Calculated properties

ωB97M-V//ωB97X-D3(BJ) run on gas-phase dissociative electron attachment e⁻ + ZnMe(NMe2) → Zn(NMe2) + CH3⁻ (remark: not checked against measurements) finished: thermochemical threshold energy at 0 K = 3.22 eV